First-principles data

Formula & Space group & Case & Functional & Remark & Result \\
\hline
monoclinic HfO2 & - & (Sc_{Hf} + S_{O}) complex, charge 0, spin 1/2, on the O site with 3 Hf at a mean 2.08 Å, about C1 symmetry, nucleus: Sc with 6 O at 2.06 to 2.39 Å and 1 S at 2.41 Å, part of the defect, 2.41 Å from the atom with the most spin & HSE06 hybrid DFT & this charge is never the stable one & Voronoi atomic spin population ρ 0.017 electrons; site-projected net spin of s character (PAW sphere) 0.001 electrons; local p-channel spin population (PAW-sphere projection) 0.003 electrons; atomic d spin population ρ_d (PAW sphere) 0.012 electrons \\
3C-SiC & F-43m & Mo_{Si} defect, 3C polytype, charge 0, spin 1, about Td symmetry, nucleus: Si with 4 C at 1.88 to 1.89 Å, 6.17 Å from the atom with the most spin, mean of 12 alike & r²SCAN on HSE06 geometries & - & Voronoi atomic spin population ρ 0.001 electrons \\
ordered Hf0.5Zr0.5O2 & Pc & (H_{i} + Ti_{Hf}) complex, polar orthorhombic phase, Hf and Zr in alternate (001) planes, charge -3, spin 1, about C1 symmetry, nucleus: Hf with 7 O at 2.04 to 2.28 Å, 3.53 Å from the atom with the most spin & HSE06 hybrid DFT & - & Voronoi atomic spin population ρ 0.002 electrons; atomic d spin population ρ_d (PAW sphere) 0.001 electrons \\
m-ZrO2 & - & (Hf_{Zr} + F_{O}) complex, charge 0, spin 1/2, on the O site with 3 Zr at a mean 2.09 Å, about C1 symmetry, nucleus: Zr with 7 O at 2.09 to 2.28 Å, 3.37 Å from the atom with the most spin & r²SCAN on HSE06 geometries & - & Voronoi atomic spin population ρ 0.117 electrons \\
diamond cubic Si & Fd-3m & Au on Si's site next to Ga on Si's site, charge 0, spin 1, about C3v symmetry, nucleus: Si with 4 Si at 2.35 to 2.36 Å, 7.72 Å from the atom with the most spin, mean of 6 alike & r²SCAN on HSE06 geometries & the ground state is unsure & Voronoi atomic spin population ρ 0.014 electrons \\
rutile SnO2 & P42/mnm & Zn_{Sn} defect, charge -1, spin 1/2, about Cs symmetry, nucleus: Sn with 6 O at 2.00 to 2.13 Å, 2.13 Å from the atom with the most spin & DD-PBE0 on HSE06 geometries & - & Voronoi atomic spin population ρ -0.006 electrons \\
alpha-quartz SiO2 & - & (Ge_{Si} + Ga_{Si}) complex, charge +1, spin 1, about C1 symmetry, nucleus: Si with 4 O at 1.58 to 1.70 Å, 3.57 Å from the atom with the most spin & r²SCAN on HSE06 geometries & - & Voronoi atomic spin population ρ -0.017 electrons \\
wurtzite GaN & P63mc & Os on Ga's site, charge 0, spin 1/2, about Cs symmetry, nucleus: Ga with 4 N at 1.93 to 1.95 Å, 3.13 Å from the atom with the most spin, mean of 2 alike & r²SCAN on HSE06 geometries & - & Voronoi atomic spin population ρ 0.009 electrons \\
rutile TiO2 & P42/mnm & Ag on Ti's site, charge 0, spin 1/2, about D2h symmetry, nucleus: Ti with 6 O at 1.92 to 2.02 Å, 2.97 Å from the atom with the most spin, mean of 2 alike & PBEsol on HSE06 geometries & this charge is never the stable one & Voronoi atomic spin population ρ 0.013 electrons \\
C & Fd-3m & Ga on C's site, charge +1, spin 1, about C3v symmetry, nucleus: C with 4 C at 1.51 to 1.56 Å, 1.51 Å from the atom with the most spin, mean of 6 alike & r²SCAN on HSE06 geometries & probably depends on the cell's size & Voronoi atomic spin population ρ 0.021 electrons \\
zinc-blende Si0.5Ge0.5 & - & Mn_{i} defect, an ordered alloy, charge +2, spin 5/2, about Td symmetry, nucleus: Mn with 4 Si at 2.51 to 2.52 Å and 6 Ge at 2.83 Å, part of the defect and with the most spin & r²SCAN on HSE06 geometries & - & Voronoi atomic spin population ρ 3.983 electrons \\
InP & - & Au_{In} defect, charge +1, spin 3/2, about Td symmetry, nucleus: In with 4 P at 2.55 to 2.59 Å, 4.14 Å from the atom with the most spin, mean of 12 alike & HSE06 hybrid DFT & the ground state is unsure & Voronoi atomic spin population ρ 0.013 electrons; site-projected net spin of s character (PAW sphere) -0.002 electrons; local p-channel spin population (PAW-sphere projection) 0.010 electrons; atomic d spin population ρ_d (PAW sphere) 0.010 electrons \\